First-principles data

amorphous Si3N4 surface with 4.3 NH2 and 4.3 NH groups per nm², F atom (bonded to Si of the surface) of reacted NF3 (split into N2 (with N from the slab, with no bond to the surface), 2 × F (on Si) and HF (with H from the slab, with no bond to the surface)), coverage 0.86 per nm² by PBEsol ΔSCF on r2SCAN+rVV10 geometries (remark: not checked against measurements; one small patch, and a learned potential made the glass; the surface is metastable, as it has a lower form; other products may be lower) => F 1s core-electron binding energy shift (ΔCEBE) relative to F bound to N in an isolated NF3 molecule -4.83 eV